First-principles data

DFT (LDA) run on Cu₃Al (space group Pmmn, orthorhombic), biaxial ε_∥ = -0.5%, (010) plane finished: density of states within about 0.2 eV of the Fermi energy = 0.335 states/eV per atom
DFT (PBEsol) run on PtPdNi₂Ge₄ (space group Pm, monoclinic) finished: density of states within about 0.2 eV of the Fermi energy = 0.272 states/eV per atom
DFT (PBEsol) run on ordered W₀.₇₅Mo₀.₂₅C (space group Imm2, orthorhombic), -1.5% strain applied along the [100] axis finished: density of states within about 0.2 eV of the Fermi energy = 0.160 states/eV per atom, energy difference ΔE with respect to the unstrained lattice = 4.750 meV/atom, applied uniaxial stress (σ > 0 for tension) = -9.270 GPa
DFT (PBEsol) run on cubic rhenium(VI) oxide, external pressure of 10 GPa (remark: doubtful) finished: density of states within about 0.2 eV of the Fermi energy = 0.212 states/eV per atom
rSCAN run on Nb₂ReS₆, 2D sheet finished: density of states within about 0.2 eV of the Fermi energy = 0.353 states/eV per atom
DFT (PBE) run on Fe3Co2Ni (space group Cmmm) finished: density of states within about 0.2 eV of the Fermi energy = 0.896 states/eV per atom, near-E_F spin polarization = -69.80 %, maximum site-projected spin moment = 2.710 μ_B
PW91 run on CrMnSeTe (space group P3m1, trigonal), with the lattice vectors of CrFeSeTe finished: density of states within about 0.2 eV of the Fermi energy = 0.852 states/eV per atom, average v_F = 2.656 10⁵ m/s, near-E_F spin polarization = -14.55 %, maximum site-projected spin moment = 3.097 μ_B
DFT (PBEsol) run on ordered Sb₀.₅P₁.₅Ga (space group Imm2, orthorhombic) finished: density of states within about 0.2 eV of the Fermi energy = 0.157 states/eV per atom